First-principles data

| compound | space group | system | functional | calculated Eg (LDA) [eV] |
|---|---|---|---|---|
| YTi6Rh3 | Cmcm | compare: mixture | DFT-LDA | 0.00 |